Calculated properties

Calculations on Li4Ba3Ti2N6 (space group P21/c) with r2SCANh yield a theoretical band gap of 2.25 eV.
Calculations on InAlTeO6 (space group P42nm, tetragonal) with r²SCAN yield a theoretical band gap of 2.10 eV.
Calculations on ZrNiP2 (space group P4/nmm, tetragonal) with r²SCAN yield a theoretical band gap of 0.00 eV.
Calculations on CsPbBi (space group Imm2, orthorhombic) with HSE06 with spin-orbit coupling yield a theoretical band gap of 0.70 eV.
With HSE, we obtain for LiBeBO3 (space group P63/m, hexagonal) a theoretical band gap of 6.83 eV.
With r²SCAN, we obtain for yttrium monosilicide (space group Pnma, orthorhombic) a theoretical band gap of 0.00 eV. Experimentally, YSi (Cmcm) has a band gap of 0 eV (metallic, no gap).
Calculations on cubic perovskite CsCaF3 (space group Pm-3m) (start: r²SCAN) with GW (G0W0@r2SCAN) yield a theoretical band gap of 11.40 eV.
Calculations on Cu2GaTe2I (space group I-4m2, tetragonal) with r2SCAN+rVV10 yield a theoretical band gap of 0.44 eV.
With GGA-PBEsol, we obtain for Rb2Ni5Se5 (space group I4/m, tetragonal) a theoretical band gap of 0.00 eV.
Calculations on MgPdBr6 (space group Pnn2, orthorhombic) with HSE yield a theoretical band gap of 1.73 eV.
Calculations on sodium lanthanum titanate (space group R32, rhombohedral) with HSE yield a theoretical band gap of 3.63 eV.
Calculations on arsenopyrite-type FeAsSe (treated as non-magnetic) with r²SCAN yield a theoretical band gap of 0.56 eV. In experiments on FeAsSe (arsenopyrite type, P21/c), the band gap is 0.6 eV (ceramic, thermal gap, from data at 600-900 K, resistivity versus temperature).
Calculations on Ba5Al16S29 (space group P1) with HSEsol yield a theoretical band gap of 3.64 eV.
Calculations on Cs3Y2Sb3 (space group Pmmn, orthorhombic) with HSE yield a theoretical band gap of 1.20 eV.
With HSE, we obtain for elpasolite Cs2NaLaCl6 (space group Fm-3m) a theoretical band gap of 6.52 eV.
With r2SCAN+rVV10, we obtain for BaSiS3 (space group P212121, orthorhombic) a theoretical band gap of 3.49 eV.